{"compound": "tetragonal Rh3Cr2(001) slab", "space_group": "I4/mmm, #139", "system": "thickness t = 9.1 Å", "method": "r2SCAN", "work function [eV]": 4.49}
{"compound": "monoclinic Al3Ga3P5As", "space_group": "P2, #3", "system": "V_P^{0} defect (site 2 of 3), 24-atom host supercell", "method": "HSE06", "calculated widest gap near the Fermi level [eV]": 0.783, "calculated gap between filled and empty levels [eV]": 0.000}